DFT results

Crystal, System, Functional, Remark, Result
alpha-SnO, gallium replacing tin (Ga(Sn)), r²SCAN+rVV10, -, "net atomic charge of Ga from Bader analysis, defect charge state -1 0.79 e"
bare (010) surface of β-Ga2O3, "top Ga atom (originally bonded to 3 O) carrying 2 CH3COO (the surface has 2 H on its O atoms), A = 1.37 nm² per surface cell", r²SCAN+rVV10, "a state may be metastable; the surface is metastable, as it has a lower form", Ga Bader charge 1.97 e; net Bader charge of all ligands -1.33 e; distance the Ga atom is displaced outwards 0.32 angstrom; minimum Ga-surface bond length 1.80 angstrom; number of unbroken bonds between the Ga atom and the surface 2